Q: What does r²SCAN give for Au$_{5}$InSi (space group P4/mmm)?
A: The shear modulus is 26 GPa and the E is 72 GPa.

Q: What does r²SCAN give for Ta5Rh (space group C2/m)?
A: The density ρ is 16.22 g/cc, the energy above the convex hull of competing phases is -1 meV/atom, the crystal binding energy relative to isolated atoms is 7.78 eV per atom and the total DOS at the Fermi energy is 0.55 per eV per atom.

Task: estimate the r²SCAN result for B$_{3}$BeTa$_{4}$ (space group Pmm2).
Answer: mean atomic volume 12 Å³ per atom

Task: estimate the r2SCAN+rVV10 result for AgAl$_{3}$As$_{2}$Se$_{2}$ (space group P-4m2).
Answer: mean atomic volume 24 Å³ per atom

Q: What does r2SCAN+rVV10, against HSE06's band edges give for interstitial H in Ag2CdSiTe2Se2 (space group C2)?
A: The energy separation between the deepest defect level and the nearest band edge is 0.66 eV, the donor transition level below the conduction band minimum is 0.66 eV, the defect acceptor level above the valence band edge is 0.67 eV and the E$_{f}$(H_i⁺, E$_{F}$ = E$_{VBM}$) is 0.96 eV.

Q: What does r2SCAN+rVV10 give for the C$_{6}$F$_{6}$N$_{4}$O$_{2}$ (10-1) surface (space group P2$_{1}$/c)?
A: The γ$_{surf}$ is 0.1 J/m².

Task: estimate the r²SCAN result for GaP$_{15}$Pd$_{48}$ (space group Cm).
Answer: bulk modulus B$_{0}$ 154 GPa

Task: estimate the G0W0@r2SCAN result for Ba$_{2}$HfO$_{4}$ (space group I4/mmm).
Answer: computed difference between the direct and fundamental G0W0 band gaps without excitonic effects 0.21 eV

Task: estimate the HSE06 result for ordered CdTe$_{0.5}$S$_{0.5}$ (space group Pna2$_{1}$).
Answer: computed lowest direct bandgap 1.83 eV and bandgap calculated with spin–orbit coupling (SOC) 1.66 eV

Task: estimate the RPBE result for Mo$_{3}$W$_{4}$ (space group I4/mmm).
Answer: E$_{ads}$(H) from RPBE -0.67 eV, E$_{ads}$(N) from RPBE -1.66 eV and DFT-RPBE ΔΔE_ads(H − N) 0.99 eV

Task: estimate the PBEsol result for Hf2SnC MAX phase (space group P63/mmc).
Answer: E$_{form}$ -0.8 eV per atom

Task: estimate the r2SCAN+rVV10 result for pilsenite (Bi$_{4}$Te$_{3}$).
Answer: E$_{form}$ -0.2 eV per atom

Q: What does r²SCAN give for Cu2ZnGeSe2S2 (space group C2)?
A: The density ρ is 5.04 g/cc, the energy above the convex hull of competing phases is 10 meV/atom and the crystal binding energy relative to isolated atoms is 3.50 eV per atom.

Task: estimate the r²SCAN result for the AgLu$_{2}$Ni (102) surface (space group P4/mmm) (spin polarization neglected).
Answer: vacuum work function 3.4 eV

Task: estimate the r2SCAN+rVV10 result for In5P3Te3 (space group P2221).
Answer: mean atomic volume 30 Å³ per atom

Q: What does r2SCAN+U give for the LuO$_{3}$V perovskite (121) surface?
A: The NH$_{3}$ adsorption energy (ΔE$_{ads}$) at a cationic metal or metalloid center is -1.40 eV.